Compound & Symmetry & Theory & Remark & Energy with respect to the hexagonal close-packed structure [meV per atom] \\
\hline
Ti & Im3̄m & TPSS & doubtful: it includes the strain energy of another functional's geometry & 117.5 \\